With DFT-r2SCAN, we obtain for ordered GaAs0.25P0.25Sb0.5 (Pm, monoclinic) (remark: doubtful: the gap is so narrow that the bands may be inverted) a directionally averaged hole effective mass (harmonic mean) of 0.249 m_e.